Simulation summary

NiW3B4 (Cm, No. 8)
functional: PBEsol+DMFT
largest lasting moment of a d shell in the paramagnet: 0.057 μB
largest instantaneous moment of a d shell: 1.046 μB
mass enhancement of the quasiparticles: 1.082

Ta2CrIr (P4/mmm), -2.4% biaxial strain in the (001) plane
functional: PBEsol+DMFT
largest lasting moment of a d shell in the paramagnet: 0.000 μB
largest instantaneous moment of a d shell: 1.733 μB
mass enhancement of the quasiparticles: 1.035

PtCoSi (P4/nmm, No. 129)
functional: PBEsol+DMFT
largest lasting moment of a d shell in the paramagnet: 0.225 μB
largest instantaneous moment of a d shell: 1.358 μB
mass enhancement of the quasiparticles: 1.381

Ti6Ga2N (I4/mmm, No. 139)
functional: PBEsol+DMFT
largest lasting moment of a d shell in the paramagnet: 0.242 μB
largest instantaneous moment of a d shell: 1.639 μB
mass enhancement of the quasiparticles: 1.301

AgRuGa (Pmmm, No. 47)
functional: PBEsol+DMFT
largest lasting moment of a d shell in the paramagnet: 0.144 μB
largest instantaneous moment of a d shell: 1.468 μB
mass enhancement of the quasiparticles: 1.202

orthorhombic CrB
functional: PBEsol+DMFT
largest lasting moment of a d shell in the paramagnet: 0.222 μB
largest instantaneous moment of a d shell: 1.872 μB
mass enhancement of the quasiparticles: 1.255

VN (I4/mmm), on the lattice of FeN
functional: PBEsol+DMFT
largest lasting moment of a d shell in the paramagnet: 0.303 μB
largest instantaneous moment of a d shell: 1.739 μB
mass enhancement of the quasiparticles: 1.451

MnCo2Al3 (P4/mmm, No. 123)
functional: PBEsol+DMFT
largest lasting moment of a d shell in the paramagnet: 1.992 μB
largest instantaneous moment of a d shell: 2.586 μB

CaNiSn2Ge (I4mm, No. 107)
functional: PBEsol+DMFT
largest lasting moment of a d shell in the paramagnet: 0.028 μB
largest instantaneous moment of a d shell: 0.939 μB
mass enhancement of the quasiparticles: 1.062

Hf2VC (P63/mmc, No. 194)
functional: PBEsol+DMFT
largest lasting moment of a d shell in the paramagnet: 1.736 μB
largest instantaneous moment of a d shell: 2.559 μB
mass enhancement of the quasiparticles: 2.413

CoNi2Al (R-3m)
functional: PBEsol+DMFT
largest lasting moment of a d shell in the paramagnet: 1.179 μB
largest instantaneous moment of a d shell: 1.734 μB
mass enhancement of the quasiparticles: 2.741

SrRh4P3 (P4/mmm, No. 123)
functional: PBEsol+DMFT
largest lasting moment of a d shell in the paramagnet: 0.028 μB
largest instantaneous moment of a d shell: 1.199 μB
mass enhancement of the quasiparticles: 1.059

LaPdAs2 (R-3m, No. 166)
functional: PBEsol+DMFT
largest lasting moment of a d shell in the paramagnet: 0.025 μB
largest instantaneous moment of a d shell: 0.804 μB
mass enhancement of the quasiparticles: 1.013

Ba2ZrTiN4 (I-4, No. 82)
functional: PBEsol+DMFT
largest lasting moment of a d shell in the paramagnet: 0.047 μB
largest instantaneous moment of a d shell: 1.368 μB

BaRu2Sb2 (I4/mmm, No. 139)
functional: PBEsol+DMFT
largest lasting moment of a d shell in the paramagnet: 0.062 μB
largest instantaneous moment of a d shell: 1.446 μB
mass enhancement of the quasiparticles: 1.120

HfTaWMo (Pm, No. 6), on the lattice of TiTaWMo
functional: PBEsol+DMFT
largest lasting moment of a d shell in the paramagnet: 0.068 μB
largest instantaneous moment of a d shell: 1.733 μB
mass enhancement of the quasiparticles: 1.023

CaTi2Ir2 (I4/mmm)
functional: PBEsol+DMFT
largest lasting moment of a d shell in the paramagnet: 0.139 μB
largest instantaneous moment of a d shell: 1.589 μB
mass enhancement of the quasiparticles: 1.113

Co2NiSi3P6 (C2, No. 5), -2.4% biaxial strain in the (010) plane
functional: PBEsol+DMFT
largest lasting moment of a d shell in the paramagnet: 0.232 μB
largest instantaneous moment of a d shell: 1.404 μB
mass enhancement of the quasiparticles: 1.298

Nb6C2ON3 (Cm, No. 8), -1.2% biaxial strain in the (001) plane
functional: PBEsol+DMFT
largest lasting moment of a d shell in the paramagnet: 0.057 μB
largest instantaneous moment of a d shell: 1.635 μB
mass enhancement of the quasiparticles: 1.067

TiMoN2 (P-6, No. 174), on the lattice of ZrMoN2
functional: PBEsol+DMFT
largest lasting moment of a d shell in the paramagnet: 0.130 μB
largest instantaneous moment of a d shell: 1.762 μB
mass enhancement of the quasiparticles: 1.153

kotulskite (PdTe) (P63/mmc)
functional: PBEsol+DMFT
largest lasting moment of a d shell in the paramagnet: 0.033 μB
largest instantaneous moment of a d shell: 0.746 μB
mass enhancement of the quasiparticles: 1.031

HfZrCr4 (F-43m, No. 216)
functional: PBEsol+DMFT
largest lasting moment of a d shell in the paramagnet: 0.146 μB
largest instantaneous moment of a d shell: 2.064 μB
mass enhancement of the quasiparticles: 1.242

WMoPt2 (Cmmm, No. 65)
functional: PBEsol+DMFT
largest lasting moment of a d shell in the paramagnet: 0.138 μB
largest instantaneous moment of a d shell: 1.749 μB
mass enhancement of the quasiparticles: 1.055

ScV3O6 (R3, No. 146)
functional: PBEsol+DMFT
largest lasting moment of a d shell in the paramagnet: 1.916 μB
largest instantaneous moment of a d shell: 2.144 μB